Within DFT-HSE06, Tl2H2IBr3 [Fmm2] (remark: doubtful: it includes the strain energy of another functional's geometry) is found to have an energy of mixing ΔE_mix (reference states: TlHBr2 and TlHI2, both in space group I4/mcm) of 0.547 meV/atom.